Calculated properties

Q: What does DFT-r2SCAN give for the (100) facet of SnTe5 (tin telluride) [No. 10] (5.5 Å thick)?
A: The calculated E_g (direct) is 0.677 eV.

Q: What does DFT-HSE06 give for the (0001) surface of NiCu2 [P-3m1] (6.1 Å film)?
A: The N(E) within ~0.2 eV of E_F is 0.400 states/eV per atom.

Task: estimate the SevenNet-l3i5 (machine-learned potential) result for Au2Ag3Zn6 [C2/m].
Answer: softest optical mode frequency at q = 0 (negative if unstable) 22.33 1/cm

Q: What does r2SCAN+SOC give for V2MoRu3 intermetallic [No. 123]?
A: The N(E) within ~0.4 eV of E_F is 1.036 states/eV per atom.